Computed values

Formula  Space group  System  Method  Remark  Formation energy [eV per atom]
monoclinic Sr2Ag2SeTeF2  Cm, monoclinic  -  r2SCAN+D3(BJ)-ATM+SOC  doubtful: it includes the strain energy of another functional's geometry  -2.22
tetragonal Y2In2Ge2N  I4/mmm, tetragonal  -  MS2  doubtful: it includes the strain energy of another functional's geometry  -0.44
rhombohedral CdSiCl6  R-3, rhombohedral  -  DFT (r2SCAN)  -  -1.15
Y2AuCu  Fm-3m  -  PET-MAD-S 1.6 (machine-learned potential)  -  -0.58
triclinic CdSnGePAs  P1, triclinic  -  PET-MAD-S 1.6 (machine-learned potential)  -  -0.07
tetragonal Ni4Zn5  I4/mmm, tetragonal  -  DFT (PBEsol)  -  -0.18
monoclinic SbTeSe3  P2_1/m, monoclinic  -  DFT (PBEsol)  -  -0.05
orthorhombic ordered Mg0.25Zn0.75Se0.25Te0.75  Amm2, orthorhombic  -  DFT (PBEsol)  -  -0.52
monoclinic Cu4AgAl  C2/m, monoclinic  -  PBEsol+D3(BJ)  doubtful: it includes the strain energy of another functional's geometry  -0.06
orthorhombic Ta3Nb2W3  Immm, orthorhombic  -  PET-OMat-S (machine-learned potential)  -  -0.06
tetragonal Pt2RhCo4Ni  P4/mmm, tetragonal  -  MACE-MPA-0 (machine-learned potential)  -  -0.03
hexagonal CaCo5  P6/mmm, hexagonal  -  SevenNet-l3i5 (machine-learned potential)  -  0.02
orthorhombic Pt3Hg5  Cmmm, orthorhombic  -  hybrid DFT (HSE06)  doubtful: it includes the strain energy of another functional's geometry  -0.02
Rh3Ni3Ru2Al8  P4/mmm  P4/mmm order with 50% unlike pairs  DFT-LDA  doubtful: it includes the strain energy of another functional's geometry  -0.85
cubic TiCoPtZn  F-43m, cubic  -  RPA@PBEsol  not the ground state; doubtful: it includes the strain energy of another functional's geometry  -0.56
Sr4Ti4O11  Amm2  -  DFT (PBEsol)  -  -3.16
Y2Pd12BiSb  I4/mmm  -  DFT (r2SCAN)  -  -0.58
NbSe2  Pa-3  -  rev-vdW-DF2  -  -0.44
tetragonal Pt3Cu5  P4mm, tetragonal  -  SevenNet-l3i5 (machine-learned potential)  -  -0.12
monoclinic C18H10O2  P2_1/c, monoclinic  -  HSE06+D3(BJ)  -  -0.08
tetragonal Co4Ga3Pb  P4/mmm, tetragonal  -  WC  doubtful: it includes the strain energy of another functional's geometry  -0.04
InBiSe2  C2/c  -  DFT (PBEsol)  -  -0.31
orthorhombic V2In  Cmcm, orthorhombic  -  DFT-LDA  doubtful: the cells may differ in a second way, such as a distortion that only some of them made, so their differences needn't come from the stated change  0.13
BaFeTeO6  P312  -  hybrid DFT (HSE06)  -  -1.68